Computed values

pentatitanium trisilicide (Ti₅Si₃) [#193], at stoichiometry / RPBE + transition-state theory with r²SCAN vibrations (remark: the same calculation in r2SCAN missed its lab check on diffusion in compounds; a lower path may exist) / Arrhenius activation energy at 300 °C of the net-transport (not tracer) diffusivity of Ti (along c) 3.29 eV / log10 of the net-transport (not tracer) diffusivity of Ti in cm²/s at 100 °C (along c) -44.5 / log10 of the net-transport (not tracer) diffusivity of Ti in cm²/s at 300 °C (along c) -29.1 / log10 of the net-transport (not tracer) diffusivity of Ti in cm²/s at 400 °C (along c) -24.8
titanium disilicide (TiSi₂) [#63], Si excess of 0.2 at.% / r²SCAN + transition-state theory with r²SCAN vibrations (remark: this method missed its lab check on diffusion in compounds; leaves out a mechanism that could be faster; a lower path may exist) / Arrhenius activation energy at 300 °C of the net-transport (not tracer) diffusivity of Ti (along c) 3.77 eV / log10 of the net-transport (not tracer) diffusivity of Ti in cm²/s at 100 °C (along c) -51.4 / log10 of the net-transport (not tracer) diffusivity of Ti in cm²/s at 300 °C (along c) -33.6 / log10 of the net-transport (not tracer) diffusivity of Ti in cm²/s at 400 °C (along c) -28.7 / prefactor of the net-transport (not tracer) diffusivity of Ti (along c) 0.4 cm²/s / activation volume of the net-transport (not tracer) diffusivity of Ti (along c) 1.22 atomic volumes